First-principles data

Q: What does RPBE//r2SCAN+rVV10 give for H-terminated Ge(100)-(2×1), one H per dimer atom, after substituting Br for 1.6 H per nm² (A = 1.28 nm² per surface cell) (remark: r2SCAN+rVV10 missed its lab check on level shifts)?
A: The change in vacuum level on surface modification, aligned to the potential in the slab interior is 0.53 eV.